Crystal, Symmetry, Method, Absorption of a small sphere in water (400 to 700 nm) [μm²/μm³], Absorption of a small sphere in water (700 to 1350 nm) [μm²/μm³]
orthorhombic BaIrGa₄, Pmma, DFT (r2SCAN), 15, 5.6
trigonal Pt₂InSe₃, P3̄m1, DFT (r2SCAN), 14, 6.9